compound  symmetry  functional  remark  formation energy [eV/atom]
BaScRhO₆  P312  r2SCAN meta-GGA  doubtful  -1.9
BaCa₃Mg₄Sb₄H₄  I4mm  r2SCAN meta-GGA  -  -0.8